Simulation summary

MgO (magnesium oxide), scandium-boron pair (Sc_Mg–B_Mg), charge -1, spin 1/2, about Cs symmetry, nucleus: Mg with 6 O at 2.05 to 2.12 Å, 3.31 Å from the atom with the most spin / r2SCAN on HSE06 geometries / quadrupole coupling eQVzz/h of ²⁵Mg: -0.90 MHz / net spin on the atom (in its Voronoi cell): 0.006 electrons